In0.6875Al0.3125As0.875P0.125/InP0.75As0.25 heterojunction on a (001) InP substrate by HSE06 with spin–orbit coupling => conduction band offset (second layer relative to the first layer) -0.132 eV, valence band offset (first layer relative to the second layer) 0.114 eV, calculated band gap Eg of the first layer 1.113 eV, calculated band gap Eg of the second layer 1.094 eV
Si0.75Ge0.25/Si on Si0.875Ge0.125(001) by HSE06 with spin–orbit coupling => conduction band offset (second layer relative to the first layer) -0.156 eV, valence band offset (first layer relative to the second layer) 0.207 eV, calculated band gap Eg of the first layer 0.996 eV, calculated band gap Eg of the second layer 1.047 eV [observed: the interface of Si with Si0.75Ge0.25: conduction band offset 0 eV (in size, film, strained, on unstrained Si (y = 0), error 60 meV, in situ x-ray photoemission), valence band offset 180 meV, or 0.18 eV (Si0.75Ge0.25's edge is the higher, film, strained, on unstrained Si (y = 0), error 60 meV, in situ x-ray photoemission)]
YScO3/BiY0.25Al0.75O3 heterojunction on a (001) SrTiO3 substrate by a dielectric-dependent hybrid with spin–orbit coupling (remark: this method failed a lab check: barrier for electrons) => conduction band offset (second layer relative to the first layer) -2.721 eV
InP/In0.4375Ga0.5625As0.75P0.25 heterojunction on a (110) InP substrate by HSE06 with spin–orbit coupling => conduction band offset (second layer relative to the first layer) -0.238 eV, valence band offset (first layer relative to the second layer) -0.407 eV, calculated band gap Eg of the first layer 1.384 eV, calculated band gap Eg of the second layer 0.739 eV
PbHfO3/SrZrO3 heterojunction on a (001) PbHfO3 substrate by a dielectric-dependent hybrid with spin–orbit coupling (remark: this method failed a lab check: barrier for electrons) => conduction band offset (second layer relative to the first layer) 1.222 eV
GaP0.1875As0.8125/AlP heterojunction on a (001) GaP substrate by HSE06 with spin–orbit coupling => conduction band offset (second layer relative to the first layer) -0.608 eV, valence band offset (first layer relative to the second layer) 1.215 eV, calculated band gap Eg of the first layer 1.597 eV, calculated band gap Eg of the second layer 2.204 eV
In0.9375Al0.0625As0.9375Sb0.0625/GaSb heterojunction on a (001) GaSb substrate by HSE06 with spin–orbit coupling => conduction band offset (second layer relative to the first layer) 0.800 eV, valence band offset (first layer relative to the second layer) -0.509 eV, calculated band gap Eg of the first layer 0.298 eV, calculated band gap Eg of the second layer 0.589 eV
AlP0.9375As0.0625/Ga0.8125Al0.1875P heterojunction on a (001) AlP0.9375As0.0625 substrate by HSE06 with spin–orbit coupling => conduction band offset (second layer relative to the first layer) 0.429 eV, valence band offset (first layer relative to the second layer) -0.463 eV, calculated band gap Eg of the first layer 2.207 eV, calculated band gap Eg of the second layer 2.172 eV
Hg0.375Mg0.625Te/CdTe on CdTe(001) by HSE06 with spin–orbit coupling => conduction band offset (second layer relative to the first layer) 0.013 eV, valence band offset (first layer relative to the second layer) -0.165 eV, calculated band gap Eg of the first layer 1.418 eV, calculated band gap Eg of the second layer 1.266 eV
GaAs/GaP0.6875As0.3125 heterojunction on a (110) AlAs0.1875P0.8125 substrate by HSE06 with spin–orbit coupling => conduction band offset (second layer relative to the first layer) 0.161 eV, valence band offset (first layer relative to the second layer) 0.495 eV, calculated band gap Eg of the first layer 1.402 eV, calculated band gap Eg of the second layer 2.059 eV
CdS/MgS0.1875Se0.8125 on InP(110) by HSE06 with spin–orbit coupling => conduction band offset (second layer relative to the first layer) 1.180 eV, valence band offset (first layer relative to the second layer) 0.335 eV, calculated band gap Eg of the first layer 2.087 eV, calculated band gap Eg of the second layer 3.602 eV
SrHfO3/SrHf0.25Sn0.75O3 on PrScO3(001) by a dielectric-dependent hybrid with spin–orbit coupling (remark: this method failed a lab check: barrier for electrons) => conduction band offset (second layer relative to the first layer) -1.163 eV
CdTe/Mg0.1875Cd0.8125Te heterojunction on a (001) Hg0.125Cd0.875Te substrate by HSE06 with spin–orbit coupling => conduction band offset (second layer relative to the first layer) 0.171 eV, valence band offset (first layer relative to the second layer) 0.118 eV, calculated band gap Eg of the first layer 1.266 eV, calculated band gap Eg of the second layer 1.554 eV
Ge0.09375Si0.90625/Si0.15625Ge0.78125Sn0.0625 heterojunction on a (001) Si0.5Ge0.5 substrate by HSE06 with spin–orbit coupling => conduction band offset (second layer relative to the first layer) 0.494 eV, valence band offset (first layer relative to the second layer) -0.700 eV, calculated band gap Eg of the first layer 0.819 eV, calculated band gap Eg of the second layer 0.614 eV
InP0.5625As0.4375/In0.75Ga0.25As0.5P0.5 heterojunction on a (001) InP substrate by HSE06 with spin–orbit coupling => conduction band offset (second layer relative to the first layer) 0.021 eV, valence band offset (first layer relative to the second layer) 0.043 eV, calculated band gap Eg of the first layer 0.896 eV, calculated band gap Eg of the second layer 0.960 eV
AlAs0.125P0.875/GaP on GaP(001) by HSE06 with spin–orbit coupling => conduction band offset (second layer relative to the first layer) 0.616 eV, valence band offset (first layer relative to the second layer) -0.472 eV, calculated band gap Eg of the first layer 2.074 eV, calculated band gap Eg of the second layer 2.218 eV
Ca0.5Sr0.5SnO3/La0.5Y0.5Ga0.5Sc0.5O3 heterojunction on a (001) La0.5Y0.5Ga0.5Sc0.5O3 substrate by a dielectric-dependent hybrid with spin–orbit coupling (remark: this method failed a lab check: barrier for electrons) => conduction band offset (second layer relative to the first layer) 2.466 eV
In0.0625Al0.875Ga0.0625As/In0.3125Al0.6875As0.125P0.875 heterojunction on a (110) GaAs substrate by HSE06 with spin–orbit coupling => conduction band offset (second layer relative to the first layer) -0.085 eV, valence band offset (first layer relative to the second layer) 0.317 eV, calculated band gap Eg of the first layer 1.888 eV, calculated band gap Eg of the second layer 2.120 eV
ZnTe0.3125S0.6875/Zn0.625Hg0.375S heterojunction on a (110) GaAs substrate by HSE06 with spin–orbit coupling => conduction band offset (second layer relative to the first layer) -0.826 eV, valence band offset (first layer relative to the second layer) 0.669 eV, calculated band gap Eg of the first layer 1.954 eV, calculated band gap Eg of the second layer 1.797 eV
AlN/In0.125Al0.5Ga0.375N on AlN(0001) by HSE06 with spin–orbit coupling => conduction band offset (second layer relative to the first layer) -1.356 eV, calculated band gap Eg of the first layer 5.636 eV, calculated band gap Eg of the second layer 3.526 eV
MgSe0.4375S0.5625/MgSe0.75S0.25 heterojunction on a (001) InP substrate by HSE06 with spin–orbit coupling => conduction band offset (second layer relative to the first layer) -0.061 eV, valence band offset (first layer relative to the second layer) -0.130 eV, calculated band gap Eg of the first layer 3.814 eV, calculated band gap Eg of the second layer 3.623 eV
Na0.5K0.5NbO3/BaTiO3 heterojunction on a (001) Na0.5K0.5NbO3 substrate by a dielectric-dependent hybrid with spin–orbit coupling (remark: this method failed a lab check: barrier for electrons) => conduction band offset (second layer relative to the first layer) 0.420 eV
InAs/In0.625Al0.375As0.625Sb0.375 on GaSb(001) by HSE06 with spin–orbit coupling => conduction band offset (second layer relative to the first layer) 0.633 eV, valence band offset (first layer relative to the second layer) -0.120 eV, calculated band gap Eg of the first layer 0.263 eV, calculated band gap Eg of the second layer 0.775 eV
β-Al0.5In0.25Ga1.25O3/β-Ga1.5Al0.5O3 heterojunction on a (001) β-Ga1.5Al0.5O3 substrate by a dielectric-dependent hybrid with spin–orbit coupling => conduction band offset (second layer relative to the first layer) 0.239 eV, calculated band gap Eg of the first layer 5.241 eV, calculated band gap Eg of the second layer 5.547 eV